Calculated properties

| Formula | Case | Method | Remark | Result |
|---|---|---|---|---|
| porous low-k organosilicate glass (SiCOH) with two methyl groups per three Si atoms (simulated as Si₂₇C₁₈O₄₅H₅₄) | one H2O molecule, one amorphous cell, at the diffusion path's bottleneck, nearest atom 2.62 Å from its center in the gas-free matrix, minimum penetrant–matrix distance H–H 2.50 Å | transition-state theory on r2SCAN+rVV10 | this method missed its lab check on average over such films; the glass is a bond-switching model; may hold only below about 10^5 Pa; one of the path's saddles is unconfirmed, so the barrier may be too low; uncertain by an order of magnitude or more; a real film may be far more permeable | log10 of the permeability in mol/(m s Pa) (that cell's, dilute gas, 25 °C) -9.8 |
| AlN (amorphous) | one Kr atom | transition-state theory on r2SCAN+rVV10 | not checked against measurements; a learned potential made the glass; uncertain by an order of magnitude or more; a real film may be far more permeable; in some cells a lower path may be missing, or the gas only turns or shifts at the saddle | log10 of the permeability in mol/(m s Pa) (dilute gas, 25 °C, median over 5 cells) -167.7; log10 of the permeability in mol/(m s Pa) (dilute gas, 200 °C, median over 5 cells) -111.1; log10 of the permeability in mol/(m s Pa) (dilute gas, 400 °C, median over 5 cells) -82.4 |
| phosphosilicate glass with one P to eight Si (modelled as Si32P4O74) | one CO2 molecule | transition-state theory on rev-vdW-DF2 on r2SCAN+rVV10 geometries | not checked against measurements; the glass is a bond-switching model; may hold only below about 10^4 Pa; uncertain by an order of magnitude or more; a real film may be far more permeable; in some cells what the saddle joins is unconfirmed, or the barrier is only a lower bound for its path | log10 of the permeability in mol/(m s Pa) (dilute gas, 25 °C, median over 5 cells) -32.9 |
| B- and P-doped silica glass with B:P:Si = 3:2:14 (simulated as Si₂₈B₆P₄O₇₅) | one CO molecule, at one cell's bottleneck, in a ring of 5 Si, 1 B, 1 P and 7 O atoms, centred 2.26 Å from the nearest atom of the undisturbed glass, closest contact C to B 2.58 Å | transition-state theory on r2SCAN+rVV10 | not checked against measurements; the glass is a bond-switching model; uncertain by an order of magnitude or more; a real film may be far more permeable | log10 of the permeability in mol/(m s Pa) (that cell's, dilute gas, 25 °C) -26.6; log10 of the permeability in mol/(m s Pa) (that cell's, dilute gas, 200 °C) -22.5; log10 of the permeability in mol/(m s Pa) (that cell's, dilute gas, 400 °C) -20.3; log10 of the permeability in mol/(m s Pa) (that cell's, dilute gas, 900 °C) -18.0 |
| organosilicate glass (SiCOH) with one methyl group to three Si (modelled as Si30C10O55H30) | one Cl2 molecule, at one cell's bottleneck, in a ring of 9 Si and 9 O atoms, centred 2.11 Å from the nearest atom of the undisturbed glass, closest contact Cl to O 2.58 Å | transition-state theory on r2SCAN+rVV10 | not checked against measurements; the glass is a bond-switching model; may hold only below about 10^4 Pa; a lower path may be missing; uncertain by an order of magnitude or more; a real film may be far more permeable | log10 of the permeability in mol/(m s Pa) (that cell's, dilute gas, 25 °C) -30.9 |
| hydrogenated amorphous carbon (a-C:H) with 36% H (modelled as C96H54) | one H2O molecule, at one cell's bottleneck, in a ring of 24 C atoms, centred 1.65 Å from the nearest atom of the undisturbed glass, closest contact H to C 1.77 Å | transition-state theory on r2SCAN+rVV10 | not checked against measurements; the glass is a bond-switching model; may hold only below about 10^3 Pa; for the intact gas, which may also react with the glass; uncertain by an order of magnitude or more; a real film may be far more permeable | log10 of the permeability in mol/(m s Pa) (that cell's, dilute gas, 25 °C) -26.5 |
| amorphous SiBCN (hydrogen content 8 at.%, cell composition Si₂₈B₂₄N₅₄C₈H₁₀) | one CO2 molecule, at the bottleneck of one simulation cell, in a ring of 7 Si, 4 B, 1 C and 10 N atoms, centered 2.17 Å from the nearest atom of the unperturbed glass, shortest contact O–H 2.05 Å | transition-state theory on r2SCAN+rVV10 | not checked against measurements; the glass is a bond-switching model; may hold only below about 10^3 Pa; for the intact gas, which may also react with the glass; uncertain by an order of magnitude or more; a real film may be far more permeable | log10 of the permeability in mol/(m s Pa) (that cell's, dilute gas, 25 °C) -30.3 |
| amorphous Si₃₆N₂₂C₂₈H₅₄ (SiCN:H, [H] = 39 at.%) | one H2O molecule | transition-state theory on r2SCAN+rVV10 | not checked against measurements; the glass is a bond-switching model; for the intact gas, which may also react with the glass; uncertain by an order of magnitude or more; a real film may be far more permeable | log10 of the permeability in mol/(m s Pa) (dilute gas, 200 °C, median over 5 cells) -15.6; log10 of the permeability in mol/(m s Pa) (dilute gas, 400 °C, median over 5 cells) -15.3 |
| amorphous SiOCN (hydrogen content 11 at.%, cell composition Si₄₀O₄₀N₁₈C₁₀H₁₄) | one H2O molecule, at the bottleneck of one simulation cell, in a ring of 10 Si, 3 C, 2 N and 5 O atoms, centered 2.29 Å from the nearest atom of the unperturbed glass, shortest contact H–O 1.59 Å | transition-state theory on r2SCAN+rVV10 | not checked against measurements; the glass is a bond-switching model; may hold only below about 10^1 Pa; for the intact gas, which may also react with the glass; uncertain by an order of magnitude or more; a real film may be far more permeable | log10 of the permeability in mol/(m s Pa) (that cell's, dilute gas, 25 °C) -18.5 |
| Si₂N₂O (amorphous) | one H2O molecule | transition-state theory on PBE0-D3(BJ) on r2SCAN+rVV10 geometries | not checked against measurements; a learned potential made the glass; may hold only below about 10^2 Pa; for the intact gas, which may also react with the glass; uncertain by an order of magnitude or more; a real film may be far more permeable; in some cells the gas reacts beyond the saddle | log10 of the permeability in mol/(m s Pa) (dilute gas, 25 °C, median over 5 cells) -62.8 |
| hydrogenated silicon nitride glass (SiN:H, H atomic fraction 20%) represented by Si₄₄N₆₂H₂₆ | one Ne atom, bottleneck site of one supercell, within a ring formed by 8 Si and 8 N atoms, centred 1.87 Å from the closest atom of the undistorted network, shortest contact Ne···H = 2.12 Å | transition-state theory on r2SCAN+rVV10 | not checked against measurements; the glass is a bond-switching model; the barrier is only a lower bound for its path; the top is approximate, as no saddle converged; uncertain by an order of magnitude or more; a real film may be far more permeable | log10 of the permeability in mol/(m s Pa) (that cell's, dilute gas, 25 °C) -33.7; log10 of the permeability in mol/(m s Pa) (that cell's, dilute gas, 200 °C) -26.4; log10 of the permeability in mol/(m s Pa) (that cell's, dilute gas, 400 °C) -22.7 |
| a-BN (sp²) | one He atom, at the migration bottleneck of one glass model, inside a ring with 9 B and 9 N members, centred 2.19 Å from the nearest atom before gas insertion, tightest contact 2.30 Å from guest He to host N | transition-state theory on r2SCAN+rVV10 | not checked against measurements; the glass is a bond-switching model; uncertain by an order of magnitude or more; a real film may be far more permeable | log10 of the permeability in mol/(m s Pa) (that cell's, dilute gas, 25 °C) -19.2; log10 of the permeability in mol/(m s Pa) (that cell's, dilute gas, 200 °C) -16.9; log10 of the permeability in mol/(m s Pa) (that cell's, dilute gas, 400 °C) -15.7 |